Calculated properties

| Compound | Space group | Theory | ΔHf [eV per atom] |
|---|---|---|---|
| delafossite copper scandium oxide | R-3m | DFT (r2SCAN) | -2.60 |
| V3C | Cmcm | DFT (r2SCAN) | -0.40 |
| NiIr2 | Immm | BEEF-vdW | -0.01 |
| ErSbO4 | P-1 | DFT (r2SCAN) | -2.67 |